Calculations on the product complex of the gas-phase ligand exchange Ir(cod)Cp + Al(CH3)3 → Ir(CH3)(cod) + Al(CH3)2Cp (singlet; cod: 1,5-cyclooctadiene) with ωB97X-D3(BJ) yield a separation of the aluminum and carbon atoms between which the reaction forms a bond of 2.21 Å and a Mayer bond order for the aluminum–carbon bond established in the course of the reaction of 0.62.
Calculations on the transition structure for formation of GaH3 and AlH2(CH3) via gas-phase ligand exchange of GaH2(CH3) with AlH3 (via the spin-singlet route) with ωB97X-D3(BJ) yield an interatomic distance R(Al-C) of the incipient bond of 2.82 Å and a Mayer bond order (MBO) of the Al–C bond being formed of 0.15.